compound	symmetry	case	theory	remark	surface energy [J/m2]
Ni7GaP2	I4/mmm	(100) surface, 7.2 Å film	GGA-PBEsol	-	2.0
(110)-oriented Pt5Pd surface	P4/mmm	7.8 Å film	r²SCAN+SOC	doubtful: it includes the strain energy of another functional's geometry	2.0
(110)-oriented Ti2NbIn surface	Fm-3m	9.2 Å film	DFT-LDA	doubtful: it includes the strain energy of another functional's geometry	2.1
(10-11)-oriented La2AuAl6Ge4 surface	R-3m	7.3 Å film	GGA-PBEsol	-	1.1
(100)-oriented Na3TaS4 surface	I-42m	12.3 Å film	HISS	doubtful: it includes the strain energy of another functional's geometry	0.4
(10-10)-oriented 211 MAX phase Hf2AlC surface	-	8.4 Å film	PET-MAD-S 1.6 (machine-learned potential)	-	2.6
(110)-oriented Zn2SnO4 surface	Cmmm	9.6 Å film	r²SCAN	-	0.6
AuAlS2	P2/c	(110) surface, 9.4 Å film	HISS	doubtful: it includes the strain energy of another functional's geometry	0.7